Simulation summary

* Y6MgIn in P4/mmm, #123: r2SCAN (ρλ)_max (worst transport axis) 31.6 ×10⁻¹⁶ Ω m², spin polarisation of the current 17 %
* InPaBr6 in C2/m, #12: HSE06 computed energy gap 2.41 eV
* BaCaCu2P2 in P-3m1, #164: r2SCAN Fermi-level density of states 0.15 per eV per atom
* diarsenic trioxide in P21, #4: HSE06 computed Eg (direct) 4.75 eV, computed E_gap with SO coupling 4.59 eV; vs observed: As2O3 (monoclinic, P21/c): band gap = 4.0 eV; As2O3 (phase not stated): band gap = 4.0 eV (approximate value)
* CsPaSb2 in R-3m, #166: r2SCAN+rVV10 computed Eg (direct) 1.01 eV, computed E_gap with SO coupling 0.85 eV
* Pt6Zn8Al in R-3: r2SCAN real part of the dielectric constant at a wavelength of 633 nm -8.7, imaginary dielectric function ε2(633 nm) 9.1
* Mg2ScPaN4 in P2/m, #10: r2SCAN E_f -1.56 eV atom⁻¹
* K2ZnSiO4 in Pca21, #29: r2SCAN effective mass of electrons along the crystallographic a axis 0.45 m₀, me* along b 0.45 m₀, me* along c 0.46 m₀
* ScGaCr2O6 in R3, #146: r2SCAN+U shifted to the HSE06 gap threshold energy for direct absorption of 1 per micrometer 4.47 eV, computed onset–gap separation (E_onset − E_gap) 0.14 eV, threshold energy for direct absorption of 10 per micrometer 4.71 eV, α_dir(589 nm) 0.00 per μm, ideal solar cell efficiency η (thickness L = 0.5 μm, direct absorption) 0.0 %
* CuGaAl4 in I41/amd: r2SCAN Cu 3d contribution to N(EF) in states per eV per Cu atom 0.075, Ga 4s contribution to N(EF) in states per eV per Ga atom 0.041, Ga 4p contribution to N(EF) in states per eV per Ga atom 0.20, Al 3p contribution to N(EF) in states per eV per Al atom 0.17
* La12AgIn3 in P4/mmm, #123: r2SCAN magnetic moment per atom 0.02 μB per atom
* La4GaSn3 in Pmm2, #25: r2SCAN average QTAIM charge of La 1.30 e, average QTAIM charge of Ga -1.18 e, average QTAIM charge of Sn -1.33 e